DFT results

Compound	System	Method	Y-O distance (bond to the leaving group) [Å]
third intermediate in the aqueous cleavage of the Y-O bond of YF2(H2O)-OY(OH)2(H2O) (a cluster model of Y2O3) by H2O2 (keeping its O-O bond)	3 further explicit waters, etchant at 1 mol/L, a path on which the metal first binds the new group; at this point: with the bond whole and a new group other than water on the metal	B3LYP-D4/C-PCM	2.322